formula, system, method, remark, "ΔEB(O 1s, initial state) with respect to the pristine-film O average [eV]", initial-state O 1s core-level binding energy shift relative to the same atom in the defect-free structure [eV]
amorphous form of InGaZnO4, "O atom (bonded to 2 In and 2 Zn; 2.55 Å from the defect) at an O vacancy (charge +2; the missing O was bonded to 3 In and 1 Zn; nearest metals In at 2.2 Å, Zn at 2.3 Å, In at 2.4 Å, In at 2.6 Å and Ga at 3.1 Å)", r²SCAN, "not checked against measurements; a learned potential made the glass; without the cell's charged background, about 0.2 eV higher per unit of positive charge; with the core hole its sign may differ", -0.01, 0.55